Simulation summary

FeRh4 (#139), (001)-oriented surface, 9.2 Å thick film by PBEsol (remark: not the ground state) → DOS within ~0.2 eV of EF 1.655 states/eV per atom, spin polarization ratio near the Fermi energy 3.56 %, largest atomic spin magnetic moment 2.516 Bohr magnetons
Ti3Ru2 (#123) by HSE12 → DOS within ~0.2 eV of EF 0.329 states/eV per atom
L21 TiCu2Al by PBEsol → DOS within ~0.2 eV of EF 0.417 states/eV per atom, average band velocity magnitude at EF 5.055 10⁵ m/s
Ta3W2Mo3 (#71), (010)-oriented surface, 4.5 Å thick film by r²SCAN → DOS within ~0.2 eV of EF 1.073 states/eV per atom